{"compound": "otherwise clean Si0.5Ge0.5(001)-(2×1) strained to the Si lattice constant (−2.0%)", "system": "reaction PHC(CH3)3* → PC(CH3)3* + H* (decomposition of an adsorbed fragment; the group's H moves to a surface Ge atom that is three or more bonds from its site, and its P atom bonds to a surface Si atom that is two bonds from its site) at the two atoms of one dimer (Si-PHC(CH3)3 and Si-H), 2.36 nm² surface cell", "method": "r²SCAN+rVV10", "remark": "one random arrangement of the alloy", "length of the new H-Ge bond in the product [Å]": 1.54, "length of the new P-Si bond in the product [Å]": 2.38}